DFT results

compound  symmetry  functional  real part of the dielectric function at 633 nm  imaginary dielectric function ε2(633 nm)
AlCu5Sc6  Cmmm  r2SCAN  -1.1  10
Zr5Ir3  P63/mcm  r2SCAN  -1.2  27
Sn2PdRuMg2Li2  P-4m2  r2SCAN  -4.4  7.7
Ta2Nb9  C2/m  r2SCAN  -2.0  15
Pt2PdSc4  R-3m  r2SCAN  -3.2  10
Zr2B  C2/m  r2SCAN  -3.5  24
OsAcSi2  P2_1/m  r2SCAN  6.3  16
RuCoMnNb  F-43m  r2SCAN  12  31
MnFeN2  R3m  r2SCAN  3.4  16
Zn4Y  I4/mmm  r2SCAN  -7.8  7.5
SnPd2Y2  P4/mbm  r2SCAN  1.2  16
AlGa6Zn  Amm2  r2SCAN  -34  42
Zr2PdGe2  C2/m  r2SCAN  4.7  21
Pt2PaCsSb2  P-3m1  r²SCAN+rVV10  9.3  11
MgHf2Pd3  P4/mmm  r2SCAN  -7.3  8.5
W5Nb2Ta5  C2/m  r2SCAN  -0.96  21
PtRh2Y3  P4/mmm  r2SCAN  -5.7  9.7
Cu2Ni3Ac  P6/mmm  r2SCAN  -1.4  21
NbSn2  Fddd  r2SCAN  6.8  21
Hf2TaPt9  P4/mmm  r2SCAN  17  29
Ba2AuGaP  P21/m  r²SCAN+rVV10  5.3  6.3
InZnPd6  P4/mmm  r2SCAN  -9.9  24
YLaPSe  R3m  r²SCAN+rVV10  3.6  1.1
Zr2Cu2Si2AsP  P4mm  r2SCAN  7.7  20
ScCu2Zn2  P21/m  r2SCAN  -5.0  21
InAuAg2  F-43m  r2SCAN  -6.7  4.8
Sn3NiY3Ge2  P-62m  r2SCAN  -2.0  22
AlAu4Ag2Sr2  I4/mmm  r2SCAN  -8.8  14
Co3PtSe8  C2/m  r²SCAN+rVV10  4.7  16
ZnMg3Ca2  R-3m  r2SCAN  -16  5.9
GaPd2Sr5  I4/mcm  r2SCAN  -3.4  14
Sc6GeSe2S3  C2/m  r2SCAN  3.3  6.1